Calculated properties

Ca2 K1 N4 Re1 in Pmn21, #31 by r2SCAN + spin-orbit coupling -> valence spin splitting 1 meV, conduction spin splitting 6 meV
LiCaInN2 in P21/c by r2SCAN + spin-orbit coupling -> valence spin splitting 0.00 meV, valence spin splitting coefficient α 0.00 eV Å, conduction spin splitting 0.00 meV, conduction spin splitting coefficient α 0.00 eV Å
C6H6OS4 in Cc, #9 by r2SCAN + spin-orbit coupling -> valence spin splitting 0.00 meV, conduction spin splitting 0.00 meV
Al2 H2 K2 O3 in C2/m, #12 by r2SCAN + spin-orbit coupling -> valence spin splitting 0.00 meV, valence spin splitting coefficient α 0.00 eV Å, conduction spin splitting 0.00 meV, conduction spin splitting coefficient α 0.00 eV Å
C12H12N2O7 in P21212, #18 by r2SCAN + spin-orbit coupling -> valence spin splitting 0.00 meV, conduction spin splitting 0.00 meV
Rb2Zn(SO4)2·6H2O in P21/c, #14 by r2SCAN + spin-orbit coupling -> valence spin splitting 0.00 meV, valence spin splitting coefficient α 0.00 eV Å, conduction spin splitting 0.00 meV, conduction spin splitting coefficient α 0.00 eV Å
C16H12CdN10O6 in P-1, #2 by r2SCAN + spin-orbit coupling -> valence spin splitting 0.00 meV, valence spin splitting coefficient α 0.00 eV Å, conduction spin splitting 0.00 meV, conduction spin splitting coefficient α 0.00 eV Å
Dion–Jacobson layered perovskite CsBa2Ta3O10 by r2SCAN + spin-orbit coupling -> valence spin splitting 0.00 meV, valence spin splitting coefficient α 0.00 eV Å, conduction spin splitting 0.00 meV, conduction spin splitting coefficient α 0.00 eV Å
Ba1 K5 Nb1 P4 in Cc, #9 by r2SCAN + spin-orbit coupling -> valence spin splitting 0.00 meV, valence spin splitting coefficient α 0.06 eV Å, conduction spin splitting 3 meV
Ba8 Bi4 O24 Zr3 in I4/mmm, #139 by r2SCAN + spin-orbit coupling -> valence spin splitting 0.00 meV, valence spin splitting coefficient α 0.00 eV Å, conduction spin splitting 0.00 meV, conduction spin splitting coefficient α 0.00 eV Å
Na3LaAc2S6 in C2/m by r2SCAN + spin-orbit coupling -> valence spin splitting 0.00 meV, valence spin splitting coefficient α 0.00 eV Å, conduction spin splitting 0.00 meV, conduction spin splitting coefficient α 0.00 eV Å
PbAt2 in R-3m by r2SCAN + spin-orbit coupling -> valence spin splitting 0.00 meV, valence spin splitting coefficient α 0.00 eV Å, conduction spin splitting 0.00 meV, conduction spin splitting coefficient α 0.00 eV Å